Calculated properties

Formula, Space group, Theory, Remark, Result
La1 Pd5 Si3, Cmcm, DFT-r2SCAN, -, mean atomic volume 17.1 Å³/atom
C18 O1 Zr19, R-3, DFT-r2SCAN, -, bulk elastic modulus 230 GPa
Nb4GaGeC2, P-6m2, DFT-r2SCAN, -, net spin moment 0.00 μ_B/atom
B4 Hg1 Mo5, Pmmm, DFT-r2SCAN, -, ρ 10.02 g/cm3; decomposition energy (negative if stable) 146 meV/atom; cohesive energy per atom 5.59 eV per atom; total density of states (TDOS) at EF 0.37 per eV per atom
Bi1 Ca5 Ge2, I4/mcm, r2SCAN+rVV10, -, mean atomic volume 28.3 Å³/atom
Ag2 Hg1 S1 Se3 Sn1, Cm, r2SCAN+rVV10, -, bulk elastic modulus 41 GPa
Ti2V2Ru, I4/mmm, DFT-r2SCAN, -, elongation of the Wulff polyhedron 1; ECS flatness 1.04; area-weighted mean surface energy from the Wulff construction 2.46 J/m²; energy of formation of a 5 nm nanocrystal -0.074 eV per atom; ECS sphericity 0.97
CeCoSb2, P4/nmm, DFT-r2SCAN, the magnetic order is undecided, net spin moment 0.10 μ_B/atom